We ran r2SCAN on orthorhombic ZrNb2C in Cmmm and found that its middle principal plasma frequency normalised by the highest is 0.76, its planar-surface αs is 42 %, its visible light transmittance of a film 200 nm thick is 0.00 %, its plasmonic FOM (−Re ε/Im ε) at 555 nm is 0.00, its reflectance (555 nm) is 53 % and its absolute reflectance anisotropy between polarizations at 555 nm is 8 points.
We ran r2SCAN on tetragonal ReAlGe in I4mm and found that its atomic volume is 14.2 A^3/atom.
When tetragonal Ca2FeAlPO3 in P4/nmm is calculated with r2SCAN, the atomic volume is 12.8 A^3/atom.
We ran BSE on r²SCAN on orthorhombic Rb2S in Pnma and found that its sulfur K-edge XANES linear dichroic signal is 0.07 Mb and its energy of the first S K-edge peak below the conduction band minimum (BSE) is -0.3 eV.